formula  symmetry  system  method  remark  result
BaCaGa4O8  Imm2, no. 44  at 600 K  DFT (r2SCAN)  -  lattice thermal conductivity (a) 1.6 W/(m K); lattice thermal conductivity (b) 1.6 W/(m K); lattice thermal conductivity (c) 1.6 W/(m K)
CdSnAsP  Cc  at 300 K  r²SCAN+rVV10  -  lattice thermal conductivity (a) 10 W/(m K); lattice thermal conductivity (b) 9.9 W/(m K); lattice thermal conductivity (c) 11 W/(m K)
Al2Te5  I4/m, no. 87  at 300 K  r²SCAN+rVV10  -  lattice thermal conductivity (a) 2.7 W/(m K); lattice thermal conductivity (b) 2.7 W/(m K); lattice thermal conductivity (c) 4.1 W/(m K)
Zr5Ge4  P41212, no. 92  at 600 K  DFT (r2SCAN)  metallic, and in good metals electrons carry most of the heat; the lattice part leaves out scattering by electrons, so may be too high  lattice thermal conductivity 2.5 W/(m K); isotopically pure lattice thermal conductivity 2.5 W/(m K); lattice thermal conductivity in 100 nm grains 2.0 W/(m K); lattice thermal diffusivity 1.2 mm²/s; isochoric heat capacity 2.11 MJ/(m³ K); heat capacity weighted anharmonic linewidth percent of frequency 1.1
WMoSeS3  P3m1, no. 156  at 300 K  r²SCAN+rVV10  -  lattice thermal conductivity (a) 110 W/(m K); lattice thermal conductivity (b) 110 W/(m K); lattice thermal conductivity (c) 1.4 W/(m K)
BaZnO2  Cmcm  at 600 K  DFT (r2SCAN)  -  lattice thermal conductivity 2.4 W/(m K); isotopically pure lattice thermal conductivity 2.4 W/(m K); lattice thermal conductivity in 100 nm grains 1.9 W/(m K); lattice thermal diffusivity 0.92 mm²/s; isochoric heat capacity 2.57 MJ/(m³ K); heat capacity weighted anharmonic linewidth percent of frequency 7.5
baddeleyite-type NbON  P21/c  at 300 K  DFT (r2SCAN)  -  lattice thermal conductivity 20 W/(m K); isotopically pure lattice thermal conductivity 20 W/(m K); lattice thermal conductivity in 100 nm grains 12 W/(m K); lattice thermal diffusivity 7.2 mm²/s; isochoric heat capacity 2.75 MJ/(m³ K); heat capacity weighted anharmonic linewidth percent of frequency 1.0
holmium thiophosphate (HoPS4)  I41/acd, no. 142  at 600 K  DFT (r2SCAN)  -  lattice thermal conductivity 0.81 W/(m K); isotopically pure lattice thermal conductivity 0.81 W/(m K); lattice thermal conductivity in 100 nm grains 0.67 W/(m K); lattice thermal diffusivity 0.46 mm²/s; isochoric heat capacity 1.75 MJ/(m³ K); heat capacity weighted anharmonic linewidth percent of frequency 7.2
Sr2ZnAsN  P21/m  at 300 K  DFT (r2SCAN)  -  lattice thermal conductivity (a) 3.3 W/(m K); lattice thermal conductivity (b) 5.2 W/(m K); lattice thermal conductivity (c) 2.6 W/(m K)
LaPS  Pnma  at 300 K  DFT (r2SCAN)  -  lattice thermal conductivity (a) 5.0 W/(m K); lattice thermal conductivity (b) 7.4 W/(m K); lattice thermal conductivity (c) 2.9 W/(m K)
ZnIrTaO6  P42nm  at 300 K  DFT (r2SCAN)  -  lattice thermal conductivity 5.4 W/(m K); isotopically pure lattice thermal conductivity 5.4 W/(m K); lattice thermal conductivity in 100 nm grains 3.7 W/(m K); lattice thermal diffusivity 1.9 mm²/s; isochoric heat capacity 2.84 MJ/(m³ K); heat capacity weighted anharmonic linewidth percent of frequency 2.4
Mg5SeS4  I4/mmm, no. 139  at 300 K  DFT (r2SCAN)  -  lattice thermal conductivity 7.5 W/(m K); isotopically pure lattice thermal conductivity 7.7 W/(m K); lattice thermal conductivity in 100 nm grains 4.5 W/(m K); lattice thermal diffusivity 3.6 mm²/s; isochoric heat capacity 2.07 MJ/(m³ K); heat capacity weighted anharmonic linewidth percent of frequency 2.1
Al3O3N  Pnma  at 600 K  DFT (r2SCAN)  -  lattice thermal conductivity (a) 18 W/(m K); lattice thermal conductivity (b) 17 W/(m K); lattice thermal conductivity (c) 17 W/(m K)
KCr5S8  C2/m, no. 12  at 600 K  DFT (r2SCAN)  -  lattice thermal conductivity 2.0 W/(m K); isotopically pure lattice thermal conductivity 2.0 W/(m K); lattice thermal conductivity in 100 nm grains 1.8 W/(m K); lattice thermal diffusivity 0.93 mm²/s; isochoric heat capacity 2.16 MJ/(m³ K); heat capacity weighted anharmonic linewidth percent of frequency 4.1
RbSmS2  R-3m, no. 166  at 600 K  r²SCAN+rVV10  -  lattice thermal conductivity 1.9 W/(m K); isotopically pure lattice thermal conductivity 1.9 W/(m K); lattice thermal conductivity in 100 nm grains 1.6 W/(m K); lattice thermal diffusivity 1.3 mm²/s; isochoric heat capacity 1.45 MJ/(m³ K); heat capacity weighted anharmonic linewidth percent of frequency 4.0
spinel Y2CdSe4  Fd-3m, no. 227  at 300 K  r²SCAN+rVV10  -  lattice thermal conductivity 3.7 W/(m K); isotopically pure lattice thermal conductivity 3.7 W/(m K); lattice thermal conductivity in 100 nm grains 1.9 W/(m K); lattice thermal diffusivity 2.6 mm²/s; isochoric heat capacity 1.40 MJ/(m³ K); heat capacity weighted anharmonic linewidth percent of frequency 1.7
CaY2O4  Fd-3m, no. 227  at 600 K  DFT (r2SCAN)  -  lattice thermal conductivity 7.7 W/(m K); isotopically pure lattice thermal conductivity 7.7 W/(m K); lattice thermal conductivity in 100 nm grains 4.6 W/(m K); lattice thermal diffusivity 3.1 mm²/s; isochoric heat capacity 2.49 MJ/(m³ K); heat capacity weighted anharmonic linewidth percent of frequency 3.0
Ba2OBr2  Ibam  at 300 K  r²SCAN+rVV10  -  lattice thermal conductivity 1.2 W/(m K); isotopically pure lattice thermal conductivity 1.2 W/(m K); lattice thermal conductivity in 100 nm grains 0.98 W/(m K); lattice thermal diffusivity 0.92 mm²/s; isochoric heat capacity 1.27 MJ/(m³ K); heat capacity weighted anharmonic linewidth percent of frequency 3.4
Be2GeSiN4  I-4, no. 82  at 600 K  DFT (r2SCAN)  -  lattice thermal conductivity (a) 34 W/(m K); lattice thermal conductivity (b) 34 W/(m K); lattice thermal conductivity (c) 41 W/(m K)
ZnCoGeO4  P4122, no. 91  at 300 K  r²SCAN+U  -  lattice thermal conductivity 17 W/(m K); isotopically pure lattice thermal conductivity 17 W/(m K); lattice thermal conductivity in 100 nm grains 7.1 W/(m K); lattice thermal diffusivity 5.6 mm²/s; isochoric heat capacity 3.00 MJ/(m³ K); heat capacity weighted anharmonic linewidth percent of frequency 1.4
GaNbO4  C2/m  at 600 K  DFT (r2SCAN)  -  lattice thermal conductivity (a) 3.9 W/(m K); lattice thermal conductivity (b) 5.7 W/(m K); lattice thermal conductivity (c) 4.5 W/(m K)
Au3AsS3  R3c, no. 161  at 300 K  DFT (r2SCAN)  -  lattice thermal conductivity (a) 0.85 W/(m K); lattice thermal conductivity (b) 0.85 W/(m K); lattice thermal conductivity (c) 1.1 W/(m K)
strontium manganese trioxide (SrMnO3)  C2221, no. 20  at 600 K  r²SCAN+U  -  lattice thermal conductivity (a) 1.9 W/(m K); lattice thermal conductivity (b) 2.0 W/(m K); lattice thermal conductivity (c) 2.3 W/(m K)
Ba2ZnSi2O7  C2/c, no. 15  at 600 K  DFT (r2SCAN)  -  lattice thermal conductivity (a) 2.0 W/(m K); lattice thermal conductivity (b) 1.5 W/(m K); lattice thermal conductivity (c) 2.1 W/(m K)